DFT results

Sc2PdPt [P4/mmm] was studied in r2SCAN, where its stiffness coefficient c11 equals 198 GPa, its stiffness coefficient c12 equals 97.2 GPa, its stiffness coefficient c13 equals 113 GPa, its stiffness coefficient c33 equals 186 GPa, its stiffness coefficient c44 equals 50.3 GPa and its stiffness coefficient c66 equals 34.1 GPa.
Within r2SCAN+rVV10, triclinic C15H13Cl3N3NdO [P-1] is found to have a V_zz(O) of -14.0 ×10²¹ V/m², a (V_xx − V_yy)/V_zz at the O site of 0.73, a size of the O NMR quadrupolar coupling C_Q of 8.67 MHz and a highest-frequency O NQR line of 2.40 MHz.